gaseous B(iPr)Cl2⁻, doublet, anion of: dichloro(isopropyl)borane | ωB97X-D3(BJ) | ZPE correction 2.693 eV